DFT results

compound; space group; case; theory; remark; result
B2 TiOs; -; r2SCAN structure; HSE06 + Boltzmann transport with a constant mean free path; the same calculation in r2SCAN missed its lab check; ordinary RH (295 K, B → 0) 6.61 ×10⁻¹⁰ m³/C
hydroxylated m-ZrO₂(1̄11) with 4.5 × 10¹⁴ bridging OH/cm²; -; bis(cyclopentadienyl)dihydridomolybdenum adsorbed, 1.33 nm² cell; transition-state theory on r²SCAN+rVV10; "not checked against measurements; includes a rearrangement of the surface"; "Arrhenius activation energy for molecular desorption (250 °C) 0.91 eV; log10 of the pre-exponential factor for molecular desorption in s⁻¹ at 250 °C 17.3; log10 of the first-order rate constant for molecular desorption in s⁻¹ at 150 °C 6.5; log10 of the first-order rate constant for molecular desorption in s⁻¹ at 250 °C 8.6; log10 of the first-order rate constant for molecular desorption in s⁻¹ at 350 °C 9.9; log10 of the first-order rate constant for molecular desorption in s⁻¹ at 450 °C 10.9"
Si(110) surface with its remaining dangling bonds terminated by H; -; reaction SiHCl3(g) → SiHCl2* + Cl* (dissociative adsorption) at two bonded surface atoms (bare Ge and bare Ge), 1.25 nm² cell; HSE06-D3(BJ)//r²SCAN+rVV10 with a ωB97M-V cluster correction; r2SCAN+rVV10 missed its lab check on barriers; "Ea (relative to the adsorbed state) 0.50 eV; ETS relative to separated reactants 0.01 eV; reverse reaction barrier 1.79 eV; max(Ej − Ei) over all states i and later states j of the reaction path 0.50 eV"
ZrAl3-type Pd3In; I4/mmm; r2SCAN structure; PBEsol + Boltzmann transport with a constant mean free path; not checked against measurements; "orbital MR (B ⊥ I, Bλ = 100 T nm, three-axis average) 3.1 %; orbital MR (B ⊥ I, Bλ = 1000 T nm, three-axis average) 81 %; orbital Δρ/ρ (B ∥ I, three-axis average, Bℓ = 100 T nm) 1.8 %; orbital Δρ/ρ (B ∥ I, three-axis average, Bℓ = 1000 T nm) 46 %"
Si dangling bond (backed by three O) with added OH near the interface of SiO2 on Si0.75Ge0.25(110) strained to Si; -; 4.3 Å into the amorphous SiO2 from interface 2; hybrid DFT (HSE06); one site in one model; total spin magnetic moment (q = 0) 0.00 μB
Te on Se's site in free-standing monolayer 1T-ZrSe2; -; -; hybrid DFT (HSE06); such sites, shapes and spins missed their lab check; "M_tot (spin only, q = +2) 0.0 μB; shortest Te–Se interatomic distance at charge +2 2.60 Å; Te Bader charge, charge state +2 -0.28 e; M_tot (spin only, q = 0) 0.0 μB; shortest Te–Zr interatomic distance at charge 0 2.91 Å; Te Bader charge, charge state 0 -0.88 e"
gas-phase reaction SiCl(CH3)3 + cyclo[NHSiH2NHSiH2] → Si(CH3)3(NHSiH2NHSiH2Cl); -; "second reactant: a molecular model of a silazane ring of two Si; surface modeled: silicon nitride"; ωB97X-D3(BJ); -; "Hirshfeld charge on the less positive Si at the reaction site in the product 0.39 e; Hirshfeld charge on the more positive Si at the reaction site in the product 0.42 e"
bond scission in SiH₃Br* yielding SiH₃* + Br* on TiSi₂(111) (Strukturbericht C54, Si-terminated, 17.6 preadsorbed Si* per nm²); -; 1.36 nm² cell; harmonic transition-state theory on r²SCAN+rVV10//rev-vdW-DF2; "the same calculation in rev-vdW-DF2 missed its lab check on clean surfaces' barriers; the layer has a lower arrangement that the search missed; the surface itself rearranges; counts from the reactant's rearranged layer; the search may have missed a lower arrangement of the layer"; log10 of the reactive sticking coefficient at 300 °C -2.6
surface reaction Si₃H₈* + Cl* → SiH₃SiH₂SiH₂* + HCl* on the Si-terminated TaSi₂(101̄2) surface; -; -; harmonic transition-state theory on RPBE//rev-vdW-DF2; only an estimate, as no saddle converged; "log10(kf/s⁻¹) at 200 °C, per site at unit coverages 4.3; log10(kf/s⁻¹) at 300 °C, per site at unit coverages 5.6; log10(kf/s⁻¹) at 400 °C, per site at unit coverages 6.5; log10(k_rev/s⁻¹) at 300 °C, per site at unit coverages 8.6"
scission of SiF₃N(CH₃)₂* into SiF₂N(CH₃)₂* and F* on the (011) face of PtSi terminated by Si (axes b < a < c); -; -; rev-vdW-DF2; -; "Si–F distance in the transition state, breaking bond 1.67 Å; magnitude of the imaginary vibrational wavenumber at the saddle point, slab kept rigid 62 cm⁻¹; q_ads(TS), net Bader charge -0.41 e; ZPE difference between transition state and initial state -0.03 eV"
gas-phase reaction GaMe2(OMe) → GaHMe2 + HCHO; -; -; PBE0-D3(BJ); "not checked against measurements; the saddle lies below the separated products"; "one-step activation enthalpy at 298 K 147.5 kJ mol⁻¹; entropy of activation at 298 K and 1 bar (one step) -11 J/(mol K)"
hydroxylated α-Al₂O₃ (0001) facet with bridge-bonded OH at a surface concentration of 15.3/nm²; -; "Br atom (bonded to Al; accepting an H bond from O; one of 3 alike) of intact adsorbed AlBr3, coverage 0.73 per nm²"; r²SCAN+rVV10; -; "internuclear distance of the bromine-aluminum bond 2.46 Å; H···A contact length of the accepted hydrogen bond (D = O) 2.27 Å; height z (z = 0 at the top heavy atom of the adsorbate-free surface) 2.7 Å"
gas-phase dissociative ionization e⁻ + Ti(NMe2)2 → Ti(NMe2) + NMe2⁺ + 2 e⁻; -; -; r²SCAN-D4//ωB97X-D3(BJ); "not checked against measurements; a ground state's spin is unsure; the ion is taken intact, though it has a lower isomer"; thermodynamic threshold (T = 0 K) 12.09 eV
reaction SbOBr₂(g) → SbOBr(g) + Br(g); -; -; CCSD(T)//ωB97X-D3(BJ); not checked against measurements; energy required to break the bond at T = 0 K 0.99 eV
Ca2Cu; Pnma; r2SCAN structure, axes b < a < c; LAK + Boltzmann transport with a constant mean free path; "not checked against measurements; without dispersion, so weakly bound layers or chains may lie too far apart"; "orbital MR (B ⊥ I, Bλ = 100 T nm, three-axis average) 4.8 %; orbital MR (B ⊥ I, Bλ = 1000 T nm, three-axis average) 97 %; orbital Δρ/ρ (B ∥ I, three-axis average, Bℓ = 100 T nm) 2.2 %; orbital Δρ/ρ (B ∥ I, three-axis average, Bℓ = 1000 T nm) 34 %"
extra Ga atom in H-free amorphous silicon oxycarbide with 9% C; -; Fermi level at mid-gap; HSE06 on r²SCAN geometries; "not checked against measurements; the glass is a bond-switching model"; preferred charge state 1 e
P3 Pd7; R3̄; r2SCAN structure; HSE06 + Boltzmann transport with a constant relaxation time; "the same calculation in r2SCAN missed its lab check on Hall coefficients for a constant mean free path; the mean Hall coefficient's sign depends on the scattering that is assumed"; "ordinary Hall coefficient for B ∥ a and ωcτ ≪ 1 at 295 K (RH < 0 for electrons) -5.49 ×10⁻¹⁰ m³/C; low-field ordinary RH (295 K, H ∥ c) -2.75 ×10⁻¹⁰ m³/C; direction-averaged ordinary low-field Hall coefficient RH at 295 K (negative for electrons) -4.57 ×10⁻¹⁰ m³/C"
Σ31 (651)[-111] symmetric tilt grain boundary in bcc W; -; -; LAK + Landauer transport; the same calculation in r2SCAN missed its lab check; "area-normalized resistance 1.36 fΩ m²; ⟨R⟩, average electron reflection probability 49.1 %; G/A (Landauer) 0.3614 ×10¹⁵ S/m²"
non-crystalline Si₃N₄ with 4.3 surface NH₂ and 4.3 surface NH per square nanometer; -; tricarbonyl(1,3-cyclohexadiene)ruthenium adsorbed, 1.16 nm² cell; HSE06-D3(BJ)//r²SCAN+rVV10; "not checked against measurements; one patch of a glass that a learned potential made; the slab has a lower form"; adsorption energy for molecular (undissociated) adsorption, negative if favourable -0.90 eV
indium gallium zinc oxide; P2/m; vacant Ga site, Ga and Zn ordered in rows, charge -3, atom: Zn with 5 O at 1.96 to 2.09 Å, 3.0 Å from the defect; r²SCAN ΔSCF; such values missed their lab check, which had only other elements; "ΔBE(Zn 2p) vs. defect-free bulk -1.33 eV; initial-state term of ΔEB(Zn 2p) (defective minus perfect crystal) -1.34 eV; final-state contribution to the Zn 2p core-level shift relative to the perfect crystal 0.01 eV"
aqueous conversion of [NiF(OH)(H2O)4] (octahedral, triplet) to [NiF(OH)(H2O)3] (square pyramidal, triplet); -; balanced by liquid water; r²SCAN-D4/SMD//B3LYP-D4 with no outer waters; not checked against measurements; ΔG⦵ at 25 °C 14.3 kJ mol⁻¹
gas-phase dissociative electron attachment e⁻ + GaCl3(NMe3) → GaCl2(NMe3) + Cl⁻; -; -; B2GP-PLYP-D3(BJ)//ωB97X-D3(BJ); not checked against measurements; thermodynamic threshold (T = 0 K) 1.06 eV
aluminium arsenide; F4̄3m; 30° Shockley partial, Burgers vector 1/6⟨112⟩, line along ⟨110⟩, glide plane (111), core structure: glide set, with its core atoms paired along the line, dipole array with cores 19 Å apart; DFT (r2SCAN); not checked against measurements; "minimum bond angle at the Al core 87 °; max. bond angle, Al dislocation core 128 °; (ΔV/V_bulk)_min of the atomic Voronoi cells at the Al core -4.9 %; max[(V_Voronoi − V_bulk)/V_bulk] over atoms at the Al core 8.7 %"
transfer of one hydrogen atom from C₂H₅* to the surface, leaving C₂H₄*, on NiAl(110) (Al/Ni-terminated, 4.3 preadsorbed CN/nm²); -; 0.94 nm² cell; r²SCAN+rVV10//rev-vdW-DF2; "not checked against measurements; the search may have missed a lower arrangement of the layer"; ΔE_rxn (species adsorbed separately) 0.03 eV
a-SiO₂ slab with 4.1 surface OH per nm²; -; BCl3 adsorbed, 1.45 nm² cell; ωB97M-V//r²SCAN+rVV10; "not checked against measurements; one patch of a glass that a learned potential made; the slab has a lower form"; adsorption energy for molecular (undissociated) adsorption, negative if favourable -0.80 eV
clean Cu₂O(111); -; "Cl atom (in Cl3Hf; bonded to Hf) of the adsorbed product of the step HfCl4 → HfCl3* + Cl*, coverage 0.81 per nm²"; r²SCAN on r²SCAN+rVV10 geometries; "another termination may be more stable; the surface is metastable, as it has a lower form; the product may have lower forms"; net Bader charge of the chlorine atom in the ground state -0.63 e
amorphous In-Ga-Zn oxide (In:Ga:Zn = 2:2:1); -; "O atom (bonded to 1 In, 1 Ga and 1 Zn; 3.70 Å from the defect) at interstitial H (charge -1; as H on metal; nearest metals Ga at 1.5 Å, Ga at 2.5 Å, In at 2.6 Å, In at 3.0 Å and In at 3.1 Å)"; LAK on r²SCAN geometries; "such values missed their lab check; a learned potential made the glass; usually not the lowest form at this charge; includes a lasting rearrangement of the glass"; NQCC C_Q for ¹⁷O 4.63 MHz
pristine (001) facet of monoclinic-phase WO₃; -; ordered monolayer of the thiol C6H6S (R-SH → RS* + H*, R = phenyl, H* on a surface anion), 1.84 molecules per nm², 1 per cell; rev-vdW-DF2; "not checked against measurements; protons moved, so the layer isn't quite the equation's product"; "reaction energy per molecule relative to the uncoated surface and gas-phase molecules (negative = favorable) -1.05 eV; monolayer formation energy per unit area from the uncoated surface and the gas (negative if favourable) -1.9 eV/nm²"
amorphous In-Ga-Zn oxide (In:Ga:Zn = 2:1:2); -; "O atom (bonded to 1 In, 1 Ga and 1 Zn; 1.74 Å from the defect) at interstitial H (charge +1; as a hydroxyl; nearest metals Ga at 2.4 Å, In at 2.4 Å, In at 2.7 Å, Zn at 2.8 Å and Zn at 3.0 Å)"; DFT (r2SCAN); "not checked against measurements; a learned potential made the glass; without the cell's charged background, about 0.2 eV higher per unit of positive charge; with the core hole its sign may differ"; "ΔEB(O 1s, initial state) with respect to the pristine-film O average -0.02 eV; defect-induced initial-state shift in the O 1s binding energy of the same atom 0.47 eV"
amorphous mixed oxide of indium, gallium and zinc in the atomic proportions 10:1:1; -; "O atom (bonded to 3 In; 3.32 Å from the defect) at an O vacancy holding one H (charge -1; as H on metal; the missing O was bonded to 4 In; nearest metals In at 1.7 Å, In at 1.9 Å, In at 2.2 Å, In at 3.1 Å and In at 3.7 Å)"; DFT (r2SCAN); "not checked against measurements; a learned potential made the glass; it may ionize in a larger cell; metals trap two of the electrons, and in HSE06 such forms are almost never as stable as charge +1; without the cell's charged background, about 0.2 eV higher per unit of positive charge; with the core hole its sign may differ"; "ΔEB(O 1s, initial state) with respect to the pristine-film O average -0.14 eV; defect-induced initial-state shift in the O 1s binding energy of the same atom -0.14 eV"
MgF₂(110); -; reaction Mg* + 2 F* + 2 HBr(g) → Mg vacancy + MgBr2(g) + 2 HF(g) at a top Mg atom (originally bonded to 5 F), 1.58 nm² cell; RPBE//r²SCAN+rVV10; r2SCAN+rVV10 missed its lab check on which materials etch; overall energy of reaction per atom etched 3.85 eV
baddeleyite-type TiO2 with 2 Hf for Ti in 8 formula units; -; one quasi-random cell, stress-free; DFT (LDA); "not checked against measurements; these methods wrongly put other TiO2 phases below rutile; the baddeleyite-type cell's phonons weren't tested"; energy difference ΔE relative to the rutile structure -77.0 meV per formula unit